First-principles data

(101)-oriented α-cristobalite SiO2 with 4.9 × 10¹⁴ surface F atoms/cm², O atom (bonded to O and Si of the surface) of adsorbed atomic O, surface coverage 0.61 nm⁻² by HSE06 ΔSCF on r2SCAN+rVV10 geometries (remark: its lab check passed, but had no case like this; a bond of the surface opens; less sure, as electrons probably drifted into a level that the hole pulls down) → O 1s core-level binding energy (CLBE, from the surface's pre-adsorption vacuum level, aligned to one measured peak) 540.31 eV, XPS chemical shift of O 1s from the substrate component 1.34 eV
HfO2 (amorphous, 6.7 surface OH per nm²), surface O atom (bonded to H and Hf, and to Mo of the adsorbate; accepting an H bond from O; 1.8 Å below the adsorbate-free surface's top heavy atom) beside the adsorbed product of the step O-H* + MoO2Cl2 → O-MoO2Cl* + HCl, surface coverage 0.84 nm⁻² by r2SCAN ΔSCF on r2SCAN+rVV10 geometries (remark: its lab check passed, but had no case like this; one small patch, and a learned potential made the glass; the product may have lower forms) → O 1s core-level binding energy (CLBE, from the surface's pre-adsorption vacuum level, aligned to one measured peak) 536.39 eV, XPS chemical shift of O 1s from the substrate component 2.04 eV, O 1s core-level shift excluding final-state screening, relative to the same line of the substrate 1.21 eV, screening component of the substrate-referenced oxygen 1s binding-energy shift 0.83 eV